rev-vdW-DF2 predicts that substitutional zinc on the mercury site (ZnHg) (9-fold site) in CsHg in P-1 (1 in every 16 substituted) (remark: doubtful: it includes the strain energy of another functional's geometry) has a substitution energy of 0.65 eV.
r2SCAN predicts that substitutional zinc on the platinum site (ZnPt) in Nb2Mn3Pt in R-3m (1 in every 4 substituted) has a substitution energy of 0.99 eV.
PET-OMat-S (machine-learned potential) gives substitutional nickel on the aluminum site (NiAl) (next to 10 Al) in LaMnAl11 in P-1 (1 in every 22 substituted) a substitution energy of -1.47 eV.
HSE06 gives substitutional mercury on the silver site (HgAg) (site 1 of 2) in Ag2TlAlS4 in I-4 (1 in every 8 substituted) (remark: doubtful: it includes the strain energy of another functional's geometry) a substitution energy of 0.99 eV.
PET-MAD-S 1.6 (machine-learned potential) predicts that In substituting for Al in Cr4AlB6 in Cmmm (1 in 4) has a substitution energy of 2.24 eV.
SevenNet-l3i5+D3(BJ) (machine-learned potential) predicts that As substituting for B in CuBS2 in I-42d (1 in 10) has a substitution energy of 1.68 eV.
optB88-vdW gives substitutional arsenic on the selenium site (AsSe) in Pb3S2Se in C2/c (1 in every 6 substituted) (remark: doubtful: it includes the strain energy of another functional's geometry) a substitution energy of 1.57 eV.
r2SCAN+rVV10 predicts that substitutional yttrium on the antimony site (YSb) in rhombohedral antimony tritelluride in R-3m (1 in every 14 substituted) (remark: doubtful: it includes the strain energy of another functional's geometry) has a substitution energy of -3.67 eV.